{"compound": "0.5 ML O(3-fold hollow)/Mo(110)-(2×1)", "system": "surface Mo atom (bonded to 2 O and 10 Mo, and to N of the adsorbate; 1.1 Å below the adsorbate-free surface's top heavy atom) beside intact adsorbed Sn(NMe2)4, coverage 0.89 per nm²", "method": "r²SCAN on r²SCAN+rVV10 geometries", "ground-state QTAIM charge of Mo [e]": 0.66, "atoms-in-molecules (AIM) charge on Mo with the core vacancy present and its charge counted [e]": 0.20}